amorphous InGaZnO4 with a low mass density of 4.75 g cm⁻³, O atom (neighbours Ga at 1.91 Å (which has 4 O), In at 2.14 Å (5 O), Zn at 2.20 Å (3 O), In at 2.21 Å (4 O); 2.54 Å from the defect) at an O vacancy holding one H (charge +1; as H on metal; the missing O was bonded to 1 In, 1 Ga and 2 Zn; nearest metals Zn at 1.7 Å, Zn at 1.9 Å, Ga at 2.2 Å, In at 2.5 Å and Zn at 3.1 Å); DFT (r2SCAN) (remark: not checked against measurements; a learned potential made the glass; without the cell's charged background, about 0.2 eV higher per unit of positive charge; with the core hole its sign may differ); initial-state ΔBE(O 1s) vs. the O mean in the defect-free film: 1.00 eV; initial-state O 1s core-level shift (CLS) from the same atom's binding energy in the pristine structure: 0.43 eV